Computed values

At the ωB97M-V/SMD//B3LYP-D4 level, water attack facilitated by H3PO4(aq) on the SiN_x model cluster Si(NH2)3-N(SiH3)2 with rupture of the Si–N bond (3 added explicit waters, c(etchant) = 1 mol/L, along the associative path) (remark: this method missed its lab check) shows a Gibbs energy of the fourth transition state relative to the separated reactants (Si-O forms and H transfer, 25 °C) of -6.8 kJ/mol, a free energy of the adduct INT4 relative to the isolated reactants at 25 °C of -81.8 kJ/mol, a G_rel (TS5, H transfer, 25 °C, zero at separated reactants) of -42.0 kJ/mol, a G_rel of the 5th intermediate (adduct, T = 25 °C, referenced to separated reactants) of -48.3 kJ/mol, a ΔG(TS6, Si–N cleavage) vs. separated reactants at 25 °C of -19.4 kJ/mol and a relative free energy of the product complex (PC) at 25 °C, with the sum of the isolated reactants set to zero of -88.2 kJ/mol.

At the optB88-vdW//rev-vdW-DF2 level, Al(CH3)2I adsorbed on Al-terminated Al3Ta(110) (remark: the same calculation in rev-vdW-DF2 missed its lab check on binding energies; some starts fell apart, so it may be short-lived) shows a harmonic Gibbs free energy of adsorption at 10 Pa and 200 °C of -0.17 eV, a harmonic Gibbs free energy of adsorption at 10 Pa and 300 °C of 0.12 eV and a harmonic Gibbs free energy of adsorption at 10 Pa and 400 °C of 0.40 eV.

According to PBE0-D3(BJ) on r2SCAN+rVV10 geometries, one Ar atom in SiCO glass without hydrogen (carbon content 9 at.%, represented by Si42C10O64) (at the migration bottleneck of one glass model, inside a ring with 12 Si, 1 C and 11 O members, centred 2.79 Å from the nearest atom before gas insertion, tightest contact 2.88 Å from guest Ar to host O) (remark: not checked against measurements; the glass is a bond-switching model; the top is approximate, as no saddle converged) has an Ea for permeation (highest transition state on the easiest route through the glass vs. the free gas) of -0.01 eV and a bottleneck energy of the easiest diffusion path through the glass, relative to the most stable site of 0.23 eV.

At the LAK on r2SCAN geometries level, a Zn atom (bonded to 4 O at 1.86 to 2.15 Å) in amorphous In-Ga-Zn-O (In:Ga:Zn = 1:3:2) (pristine, quenched model 1) (remark: such values missed their lab check; a learned potential made the glass; the sign means little, as η is near 1) shows a C_Q (e²qQ/h) of ⁶⁷Zn of 24.9 MHz.

At the r2SCAN level, non-polar orthorhombic (Pbcn) HfO2 with B on 12.5% of the cation sites and compensating vacancies on 3.12% of the O sites (stress-free, one quasi-random Hf28B4O62 cell) (remark: not checked against measurements) shows an energy above the polar orthorhombic phase (Pca2_1) of 61.1 meV per formula unit.

According to PBE0-D3(BJ), the gas-phase reaction P(NEtMe)3 + NH3 → P(NH2)(NEtMe)2 + HNEtMe (remark: not checked against measurements) has a reaction enthalpy change, ΔH_rxn (298 K) of 6.4 kJ/mol and a ΔS of reaction at T = 298 K and p = 1 bar of 34 J/(mol K).

At the r2SCAN level, Co on Au's site next to a vacancy of Au in Au (space group Fm-3m) (in the lowest form on its migration path) (remark: a rival form or path lies close; the same calculation in PBEsol missed its lab check) shows a defect relaxation volume of -12.1 Å³.

According to DD-RSH-CAM, oxygen incorporated on the fluorine sublattice (O_F) in α-aluminium trifluoride (remark: this method missed its lab check) has a highest stable defect charge state of 1 e and a lowest charge state that is stable of -1 e.

According to LAK with a full core hole on r2SCAN geometries, an O atom (neighbours Zn at 1.89 Å (which has 3 O), Zn at 1.97 Å (4 O), Zn at 2.04 Å (4 O), Zn at 2.12 Å (4 O); 3.14 Å from the defect) at an O vacancy (charge +2; the missing O was bonded to 1 In and 3 Zn; nearest metals Zn at 2.2 Å, Zn at 2.6 Å, In at 2.7 Å, Zn at 2.7 Å and Zn at 3.3 Å) in amorphous In-Ga-Zn-O (In:Ga:Zn = 3:1:1) (convolved with a 1 eV broadening function, energies calibrated on the observed peak of ZnO) (remark: not checked against measurements; a learned potential made the glass) has a σ_peak of the O K-edge absorption (single peak) of 1.21 Mb.

According to r2SCAN-D4/SMD//B3LYP-D4, the aqueous cleavage of the Si-Ge bond of SiH2(OH)-Ge(GeH3)3 (a cluster model of SiGe) by water (3 further explicit waters, in pure water, direct path with no adduct) (remark: this method missed its lab check; the change with temperature is unreliable; ωB97M-V's barriers for Ge and SiGe are far above those from measured etch rates) has a log10 of the Eyring rate constant per bond (s⁻¹) in pure water at 80 °C of 2.9 and a log10 of the Eyring rate constant per bond (s⁻¹) in pure water at 160 °C of 3.2.

According to optB88-vdW//rev-vdW-DF2, *SiI2N(CH3)2 → *N(CH3)2 + *SiI2 on the Si-terminated (10-12) facet of TaSi2 (remark: not checked against measurements) has a ΔE_rxn (species adsorbed separately) of 0.08 eV.

At the rev-vdW-DF2 level, CH2CNH adsorbed on the Si-terminated NiSi2(111) surface shows a ΔE_ZPE upon adsorption of 0.09 eV, a q_ads (Bader) of -1.83 e, an adsorption-induced work function shift Δφ for a surface area of 1.15 nm² per adsorbate of -0.44 eV and a highest harmonic vibrational frequency of the adsorbate of 3378 cm^-1.

At the transition-state theory on optB88-vdW//r2SCAN+rVV10 level, H2O adsorbed on a full inhibitor layer of hexanethiol (bound by HexSH + OH* → C6H13S* + H2O; 4.2 per nm²) on a-HfO2 slab with 6.7 surface OH per nm² (10 Pa gas pressure, 1.19 nm² cell) (remark: r2SCAN+rVV10 missed its lab check on layers' densities and losses; one patch of a glass that a learned potential made) shows a log10 of the equilibrium fractional coverage by the intact molecule at 250 °C, ignoring reactions of -6.0.

At the ωB97M-V//ωB97X-D3(BJ) level, the unimolecular decomposition of BF(NH2)(g) to B(NH2)(g) and F(g) (remark: not checked against measurements) shows a ΔE_diss(0 K) of 5.45 eV.

According to r2SCAN-D4//ωB97X-D3(BJ), the gas-phase dissociative electron attachment e⁻ + SeMeCl → SeCl⁻ + CH3 (remark: not checked against measurements) has a 0 K thermochemical limit for the reaction of 0.08 eV.

According to ωB97M-V/C-PCM//B3LYP-D4 with no outer waters, the aqueous-phase conversion of [AsO2(OH)2]⁻ to [AsO2(C2H3O2)(OH)]⁻ by C2H4O2 with release of H2O (ligand, in any protonation state: acetate) (remark: not checked against measurements, and ωB97M-V/SMD's mean absolute error on binding constants is 8.1 log units) has a logarithm of the equilibrium constant (log_10 K) at 25 °C of -3.3.

At the PBEsol on r2SCAN+rVV10 geometries level, TiO2 (rutile) ((101) thin film with in-plane lattice fixed to that of IrO2, P21/c structure, axes as in undistorted rutile) (remark: not checked against measurements) shows an average BEC of Ti along a of 6.51 e, a mean Born charge of titanium in the b direction of 6.18 e, an average dynamical effective charge of titanium in the c direction of 7.61 e, an average BEC of O along a of -3.25 e, a mean Born charge of oxygen in the b direction of -3.09 e and an average dynamical effective charge of oxygen in the c direction of -3.80 e.

According to r2SCAN+rVV10, wurtzite Al0.75Sc0.25N doped with 16.7% Ga on the cation sites ((0001) layer under equibiaxial strain of +3%, one Al28Sc12Ga8N48 special quasi-random cell, domain-wall-free polarity inversion through the h-BN-like layered structure) has a spontaneous polarisation along c, taken as half the switched charge of 100.9 μC/cm2, an average relative displacement of anions and cations on polarization reversal of 0.947 Å and an effective charge of an anion over its travel of -3.11 e.

At the HSE06 on r2SCAN geometries level, an O atom (bonded to 2 Ga and 1 Zn; to 1 In, 2 Ga and 1 Zn without the defect; 3.77 Å from the defect) at interstitial H (charge +1; as a hydroxyl; nearest metals Ga at 2.3 Å, In at 2.4 Å, Ga at 2.5 Å, Ga at 2.8 Å and In at 3.0 Å) in amorphous In-Ga-Zn-O (In:Ga:Zn = 2:1:1) (remark: such values missed their lab check; a learned potential made the glass; the sign means little, as η is near 1) shows a NQCC C_Q for ¹⁷O of 3.09 MHz.

According to ωB97M-V/SMD//B3LYP-D4, the intermediate in the aqueous cleavage of the Si-O bond of Si(OSi(OH)3)2F-OSi(OH)3 (a cluster model of SiO2) by F⁻ (3 further explicit waters, etchant at 1 mol/L, associative path; at this point: adduct) has a Wiberg bond index (WBI) for the Si-O bond to the departing group of 0.66, an intrinsic atomic orbital (IAO) charge on the Si center of 1.97 e and a net atomic charge of the leaving O from IAO population analysis of -1.02 e.

At the rev-vdW-DF2//r2SCAN+rVV10 level, the etch reaction ZnO(s) + 2 HCl(g) + TMEDA(g) → ZnCl2(TMEDA)(g) + H2O(g) (TMEDA = tetramethylethylenediamine) of bulk crystalline ZnO (space group P63mc) (remark: only r2SCAN+rVV10 has a lab check's verdict) shows an energy of the overall reaction per atom removed of -1.81 eV.

According to PW6B95-D3(BJ)//ωB97X-D3(BJ), the reactant complex of the gas-phase reaction Ru(cyclo[CHCHCHCHN])(EtCp) + Si(NH2)4 → Ru(EtCp)(NH2) + Si(NH2)3(cyclo[NCHCHCHCH]) (singlet; second reactant: a molecular model of an amino group; surface modeled: silicon nitride) (remark: not checked against measurements) has an enthalpy at 298 K with respect to the infinitely separated reactants of -26.9 kJ/mol.

At the PBEsol level, a single W adatom on Ru(0001) with 0.25 ML Al substituted into the top layer (remark: not checked against measurements; the added element's arrangement is assumed) shows a lowest-barrier direction's hop activation energy of 1.609 eV.

At the ωB97M-V//ωB97X-D3(BJ) level, the gas-phase dissociation CF3CH=CHCF3⁺ → CF3CHCH + CF3⁺ (parent molecule: (E)-1,1,1,4,4,4-hexafluoro-2-butene) (remark: not checked against measurements) shows a 0 K dissociation energy of 2.21 eV.